Calculated properties

* amorphous InGaZnO4 (cooled at 3 K/ps), O atom (bonded to 2 In and 1 Ga; 3.21 Å from the defect) at an O vacancy (charge 0; the missing O was bonded to 1 In and 2 Ga; nearest metals Ga at 1.5 Å, Ga at 1.7 Å, In at 2.4 Å, In at 3.2 Å and Ga at 3.6 Å): r²SCAN (remark: not checked against measurements; a learned potential made the glass; with the core hole its sign may differ) O 1s binding energy shift without final-state effects, relative to the O average in the defect-free film -0.14 eV, initial-state oxygen 1s core-electron binding energy minus that of the same atom without the defect 0.05 eV